Computed values

formula; space group; system; theory; remark; result
Pt3GeSi; Cmcm; -2% equibiaxial strain in (001); r²SCAN; doubtful; "density of states within about 0.2 eV of the Fermi level 0.304 states/eV per atom; energy relative to the unstrained cell 7.693 meV/atom"
TaSi3C4; P3m1; uniaxial strain ∥ [0001]: +1.6%, transverse dimensions constant; r²SCAN; -; density of states within about 0.2 eV of the Fermi level 0.304 states/eV per atom
La2FeAlO6; P4/mmm; at 3 GPa; TPSS; -; "density of states within about 0.2 eV of the Fermi level 0.253 states/eV per atom; spin polarisation near the Fermi level -57.57 %"
Fe2Pt3Pd3; P4mm; -1.5% biaxial strain in the (001) plane; GGA-PBE; -; "density of states within about 0.2 eV of the Fermi level 1.026 states/eV per atom; spin polarisation near the Fermi level -40.31 %; largest spin moment on one atom 3.269 μB; energy relative to the unstrained cell 5.136 meV/atom; mean in-plane stress, positive in tension -3.778 GPa"